First-principles data

| compound | symmetry | system | method | result |
|---|---|---|---|---|
| nickel sulphide | P42/mmc | (101) surface, 11.4 Å thick layer | PBEsol | mean distance to the nearest neighbour 2.127 Å; distance between the film's outermost nuclei 9.611 Å; shortest distance between two atoms 2.076 Å |
| HgSe2Zn | P3m1 | - | Stillinger-Weber (force field) | volume 25.3 Å³ per atom |
| In2GaAl2As5 | R3m | (11-20) surface, 6.3 Å film | PBE | electron affinity 4.66 eV |
| Al2CoRh | P4/mmm | (110) surface, 6.2 Å thick layer | PBE | surface energy 1.98 J/m² |